First-principles data

r²SCAN+rVV10 run on ThTe (space group No. 225) finished: formation energy = -1.18 eV/atom
r²SCAN+rVV10 run on ordered TlI0.5Br0.5 (space group No. 225) finished: formation energy = -0.82 eV/atom
r²SCAN run on TlBH4 (space group No. 186) finished: formation energy = -0.07 eV/atom
r²SCAN run on Li2BaMg2Ge2 (space group No. 166) finished: formation energy = -0.51 eV/atom
r²SCAN+rVV10 run on La2Ge2Br (space group No. 141) finished: formation energy = -1.29 eV/atom
r²SCAN run on Ag6GaO2 (space group No. 164), without spin polarization finished: formation energy = -0.61 eV/atom
r²SCAN+rVV10 run on alpha-LaS2 (space group P21/c) finished: formation energy = -2.18 eV/atom [measured: LaS2 (phase not stated): formation enthalpy = -156.7 kcal/mol, or -2.265 eV/atom (298 K)]
r²SCAN run on Ni3ZnInS2 (space group R-3m) finished: formation energy = -0.41 eV/atom
r²SCAN run on Li3NbS4 (space group No. 215) finished: formation energy = -1.33 eV/atom
r²SCAN run on ordered Sr0.5Ca0.5Tl7 (space group No. 99) finished: formation energy = -0.14 eV/atom
r²SCAN run on Na3AsS4 (space group No. 217) finished: formation energy = -0.92 eV/atom
r²SCAN run on delafossite AgScO2 (space group R-3m) finished: formation energy = -2.50 eV/atom
r²SCAN run on LiTlPb2 (space group No. 123) finished: formation energy = -0.12 eV/atom
r²SCAN run on stibiocolumbite (NbSbO4) finished: formation energy = -2.30 eV/atom
GGA-PBE run on LaTc2Si2 (space group No. 139) finished: formation energy = -0.58 eV/atom
r²SCAN+rVV10 run on Tl2Bi2SnO6 (space group No. 147) finished: formation energy = -1.28 eV/atom